First-principles data

| crystal | space group | case | method | DOS within ~0.2 eV of E_F [states/eV per atom] | elastic strain energy [meV atom⁻¹] | mean biaxial stress (tension positive) [GPa] |
|---|---|---|---|---|---|---|
| AgPt3Au2 intermetallic | C2 | +1.6% biaxial strain in the (001) plane, other dimensions held | DFT-r2SCAN | 0.615 | 10.00 | 5.915 |